{"compound": "AuCo4Hf", "space_group": "F-43m", "method": "DFT (r2SCAN)", "density of states at the Fermi energy including spin-orbit interaction [per eV per atom]": 1.02}
{"compound": "Pt3Ge", "space_group": "Cmcm", "method": "DFT (r2SCAN)", "plasma frequency ωp [eV]": 3.74, "r.m.s. Fermi speed [×10⁵ m/s]": 4.37, "electrical resistivity times electron MFP [×10⁻¹⁶ Ω m²]": 17.3, "minimum plasma energy ħω_p [eV]": 3.21, "maximum plasma frequency [eV]": 4.49, "ρλ product along the best axis [×10⁻¹⁶ Ω m²]": 12.9}